{"formula": "tetragonal Y3As2O", "sg": "P4/nmm", "case": "(210) slab", "xc": "DFT-r2SCAN", "γ_surf [J/m2]": 0.89}
{"formula": "monoclinic Sn9As6OS2", "sg": "Cm", "case": "(132) slab", "xc": "DFT-r2SCAN", "γ_surf [J/m2]": 0.38}
{"formula": "tetragonal TiV2Mn2", "sg": "I4/mmm", "case": "(105) slab", "xc": "DFT-r2SCAN", "γ_surf [J/m2]": 2.39}
{"formula": "monoclinic InAs3O9", "sg": "P21/c", "case": "(011) slab", "xc": "DFT-r2SCAN", "γ_surf [J/m2]": 0.64}
{"formula": "monoclinic Hf4Ir2Pd2Sn2SbAs", "sg": "Pm", "case": "(111) slab", "xc": "DFT-r2SCAN", "γ_surf [J/m2]": 1.32}
{"formula": "rhombohedral Sb2TeSe2", "sg": "R3m", "case": "(11-20) slab", "xc": "r²SCAN+rVV10", "γ_surf [J/m2]": 0.48}
{"formula": "tetragonal Pt4Al", "sg": "I4/m", "case": "(231) slab", "xc": "DFT-r2SCAN", "γ_surf [J/m2]": 1.64}
{"formula": "tetragonal MgCdSn2As4", "sg": "I-4", "case": "(100) slab", "xc": "DFT-r2SCAN", "γ_surf [J/m2]": 0.66}
{"formula": "monoclinic Zr4W3Mo3Re2", "sg": "C2/m", "case": "(20-3) slab", "xc": "DFT-r2SCAN", "γ_surf [J/m2]": 3.06}
{"formula": "monoclinic Te2S", "sg": "C2", "case": "(310) slab", "xc": "r²SCAN+rVV10", "γ_surf [J/m2]": 0.29}
{"formula": "hexagonal BaPtSb", "sg": "P63/mmc", "case": "(10-13) slab", "xc": "DFT-r2SCAN", "γ_surf [J/m2]": 0.72}
{"formula": "ThOs2P2", "sg": "C2/c", "case": "(22-1) surface", "xc": "DFT-r2SCAN", "γ_surf [J/m2]": 1.31}
{"formula": "CsBiTe2", "sg": "P-3m1", "case": "(10-10) surface", "xc": "r²SCAN+rVV10", "γ_surf [J/m2]": 0.32}
{"formula": "Co3NiGe4", "sg": "Pm", "case": "(101) surface", "xc": "DFT-r2SCAN", "γ_surf [J/m2]": 1.72}
{"formula": "monoclinic Na2YBiTe4", "sg": "P2/m", "case": "(111) slab", "xc": "r²SCAN+rVV10", "γ_surf [J/m2]": 0.41}
{"formula": "cubic Rb2LiGdH6", "sg": "Fm-3m", "case": "(111) slab", "xc": "DFT-r2SCAN", "remark": "perhaps lowered by a distortion", "γ_surf [J/m2]": 0.50}
{"formula": "tetragonal Ba3SrCa2Mo2O12", "sg": "P-4m2", "case": "(100) slab", "xc": "DFT-r2SCAN", "γ_surf [J/m2]": 1.05}
{"formula": "tetragonal Ca2Sb", "sg": "I4/mmm", "case": "(112) slab", "xc": "DFT-r2SCAN", "γ_surf [J/m2]": 0.68}
{"formula": "hexagonal MgReN2", "sg": "P63/mmc", "case": "(10-10) slab", "xc": "DFT-r2SCAN", "γ_surf [J/m2]": 0.59}
{"formula": "orthorhombic Cd4SeS3", "sg": "Pmn21", "case": "(010) slab", "xc": "r²SCAN+rVV10", "γ_surf [J/m2]": 0.50}
{"formula": "rhombohedral LiZr2TaC2O2", "sg": "R-3m", "case": "(0001) slab", "xc": "DFT-r2SCAN", "γ_surf [J/m2]": 0.77}
{"formula": "Zr2MnGe2", "sg": "P4/mbm", "case": "(301) surface", "xc": "DFT-r2SCAN", "γ_surf [J/m2]": 1.65}
{"formula": "Ni3Al4O9", "sg": "C2/m", "case": "(11-2) surface", "xc": "DFT-r2SCAN", "γ_surf [J/m2]": 1.22}
{"formula": "Cs6Pb5InBr18", "sg": "P-1", "case": "(-212) surface", "xc": "r²SCAN+rVV10", "γ_surf [J/m2]": 0.24}